MACE-MPA-0 (machine-learned potential) predicts that Mn5Si2Al (I4/mmm) has a Hill shear modulus of 74.34 GPa, a Hill Young's modulus E<sub>H</sub> of 189.9 GPa, an elastic tensor component C<sub>11</sub> of 267.8 GPa, an elastic tensor component C<sub>12</sub> of 42.72 GPa, an elastic tensor component C<sub>13</sub> of 114.3 GPa and an elastic tensor component C<sub>33</sub> of 203.0 GPa.
SevenNet-l3i5 (machine-learned potential) predicts that Mg<sub>3</sub>Mn<sub>3</sub>Se<sub>2</sub>Te<sub>4</sub> (Cm) has a Hill shear modulus of 12.04 GPa, a Hill Young's modulus E<sub>H</sub> of 32.66 GPa, a Poisson's ratio (Hill) of 0.356, a longitudinal sound speed in the polycrystalline material of 3.635 km/s, a transverse elastic wave velocity in the polycrystal of 1.719 km/s and a θ<sub>D</sub> from elastic constants of 183.8 K.
SevenNet-l3i5 (machine-learned potential) predicts that Ag<sub>3</sub>TeS<sub>3</sub>F (R3m) has a Hill shear modulus of 6.42 GPa, a Hill Young's modulus E<sub>H</sub> of 18.14 GPa, an elastic tensor component C<sub>11</sub> of 49.11 GPa, an elastic tensor component C<sub>12</sub> of 29.32 GPa, an elastic tensor component C<sub>13</sub> of 26.15 GPa and an elastic tensor component C<sub>33</sub> of 47.55 GPa.
MACE-MPA-0 (machine-learned potential) predicts that TiNbPd8 (P4/m) has a Hill shear modulus of 61.48 GPa, a Hill Young's modulus E<sub>H</sub> of 164.5 GPa, an elastic tensor component C<sub>11</sub> of 230.7 GPa, an elastic tensor component C<sub>12</sub> of 117.6 GPa, an elastic tensor component C<sub>13</sub> of 153.5 GPa and an elastic tensor component C<sub>33</sub> of 215.7 GPa.
MACE-MPA-0 (machine-learned potential) predicts that Ni<sub>2</sub>Co<sub>3</sub>IrTa<sub>2</sub> (Cmmm) has a Hill shear modulus of 134.7 GPa, a Hill Young's modulus E<sub>H</sub> of 345.7 GPa, a Poisson's ratio (Hill) of 0.283, a longitudinal sound speed in the polycrystalline material of 5.697 km/s, a transverse elastic wave velocity in the polycrystal of 3.134 km/s and a θ<sub>D</sub> from elastic constants of 444.1 K.
PET-OMat-S (machine-learned potential) gives Co<sub>2</sub>Y<sub>2</sub>O<sub>5</sub> (P4<sub>2</sub>/m) a Hill shear modulus of 45.66 GPa, a Hill Young's modulus E<sub>H</sub> of 120.2 GPa, an elastic tensor component C<sub>11</sub> of 196.1 GPa, an elastic tensor component C<sub>12</sub> of 83.32 GPa, an elastic tensor component C<sub>13</sub> of 36.29 GPa and an elastic tensor component C<sub>33</sub> of 280.3 GPa.
MACE-MPA-0 (machine-learned potential) gives PtCo<sub>3</sub>Y<sub>4</sub> (P4/mmm) a Hill shear modulus of 42.54 GPa, a Hill Young's modulus E<sub>H</sub> of 110.9 GPa, an elastic tensor component C<sub>11</sub> of 147.4 GPa, an elastic tensor component C<sub>12</sub> of 70.56 GPa, an elastic tensor component C<sub>13</sub> of 63.06 GPa and an elastic tensor component C<sub>33</sub> of 160.1 GPa.
MACE-MPA-0 (machine-learned potential) gives ZrHf<sub>2</sub>Sr<sub>2</sub>O<sub>8</sub> (C2/m) a Hill shear modulus of 41.93 GPa, a Hill Young's modulus E<sub>H</sub> of 110.8 GPa, a Poisson's ratio (Hill) of 0.321, a longitudinal sound speed in the polycrystalline material of 5.086 km/s, a transverse elastic wave velocity in the polycrystal of 2.613 km/s and a θ<sub>D</sub> from elastic constants of 348.5 K.
GFN1-xTB (tight binding) predicts that InB<sub>3</sub>N<sub>4</sub> (Amm2) (remark: doubtful: it relaxed to a cell whose proportions differ from the given one's by over 8%) has a Hill shear modulus of 45.73 GPa, a Hill Young's modulus E<sub>H</sub> of 117.5 GPa, a Poisson's ratio (Hill) of 0.285, a longitudinal sound speed in the polycrystalline material of 6.553 km/s, a transverse elastic wave velocity in the polycrystal of 3.595 km/s and a θ<sub>D</sub> from elastic constants of 522.3 K.
PET-OMat-S (machine-learned potential) predicts that tungsten diboride (WB<sub>2</sub>) (R-3m) has a Hill shear modulus of 223.0 GPa, a Hill Young's modulus E<sub>H</sub> of 539.9 GPa, an elastic tensor component C<sub>11</sub> of 529.5 GPa, an elastic tensor component C<sub>12</sub> of 182.3 GPa, an elastic tensor component C<sub>13</sub> of 126.7 GPa and an elastic tensor component C<sub>33</sub> of 920.6 GPa.
GGA-PBEsol gives Sn<sub>3</sub>BaS<sub>4</sub> (Cmmm) (in the BaPb<sub>3</sub>S<sub>4</sub> lattice) a Hill shear modulus of 25.29 GPa, a Hill Young's modulus E<sub>H</sub> of 64.03 GPa, a Poisson's ratio (Hill) of 0.266, a longitudinal sound speed in the polycrystalline material of 4.090 km/s, a transverse elastic wave velocity in the polycrystal of 2.308 km/s and a θ<sub>D</sub> from elastic constants of 254.2 K.
r²SCAN predicts that NbAg<sub>2</sub>LiSe<sub>4</sub> (P-42m) has a Hill shear modulus of 8.21 GPa, a Hill Young's modulus E<sub>H</sub> of 21.16 GPa, an elastic tensor component C<sub>11</sub> of 47.15 GPa, an elastic tensor component C<sub>12</sub> of 8.45 GPa and an elastic tensor component C<sub>13</sub> of 4.18 GPa.
optB88-vdW gives Sn<sub>3</sub>Se<sub>2</sub>Te (P-3m1) a Hill shear modulus of 27.90 GPa, a Hill Young's modulus E<sub>H</sub> of 69.61 GPa, a Poisson's ratio (Hill) of 0.247, a longitudinal sound speed in the polycrystalline material of 3.771 km/s, a transverse elastic wave velocity in the polycrystal of 2.184 km/s and a θ<sub>D</sub> from elastic constants of 231.3 K.
EAM (force field) predicts that PtCo<sub>4</sub>Mo (F-43m) has a Hill shear modulus of 73.79 GPa, a Hill Young's modulus E<sub>H</sub> of 197.7 GPa, an elastic tensor component C<sub>11</sub> of 281.6 GPa, an elastic tensor component C<sub>12</sub> of 167.4 GPa, an elastic tensor component C<sub>44</sub> of 87.57 GPa and a Poisson's ratio (Hill) of 0.340.
vdW-DF3-opt1 gives antiferroelectric potassium cyanide a Hill shear modulus of 6.40 GPa, a Hill Young's modulus E<sub>H</sub> of 17.32 GPa, a Poisson's ratio (Hill) of 0.353, a longitudinal sound speed in the polycrystalline material of 4.093 km/s and a transverse elastic wave velocity in the polycrystal of 1.951 km/s.
r²SCAN predicts that Tl3MnCl5 (I4/mcm) has a Hill shear modulus of 8.64 GPa, a Hill Young's modulus E<sub>H</sub> of 22.66 GPa, an elastic tensor component C<sub>11</sub> of 28.56 GPa, an elastic tensor component C<sub>12</sub> of 12.21 GPa, an elastic tensor component C<sub>13</sub> of 17.48 GPa and an elastic tensor component C<sub>33</sub> of 29.59 GPa.